{"compound": "cubic Pu3Al", "space_group": "Pm-3m", "method": "r2SCAN", "mean Bader basin volume (Pu) [Å³]": 25.1, "mean Bader basin volume (Al) [Å³]": 24.7}
{"compound": "monoclinic Ba2CdBiP", "space_group": "P2_1/m", "method": "r2SCAN+rVV10", "mean Bader basin volume (Ba) [Å³]": 31.0, "mean Bader basin volume (Cd) [Å³]": 28.4, "mean Bader basin volume (Bi) [Å³]": 54.4, "mean Bader basin volume (P) [Å³]": 37.2}
{"compound": "Cu2ZnO3", "space_group": "Pmmn", "method": "r2SCAN+U", "mean Bader basin volume (Cu) [Å³]": 9.6, "mean Bader basin volume (Zn) [Å³]": 8.9, "mean Bader basin volume (O) [Å³]": 11.0}
{"compound": "monoclinic Ca3ReO6", "space_group": "P2_1/c", "method": "r2SCAN", "mean Bader basin volume (Ca) [Å³]": 11.6, "mean Bader basin volume (Re) [Å³]": 9.3, "mean Bader basin volume (O) [Å³]": 13.9}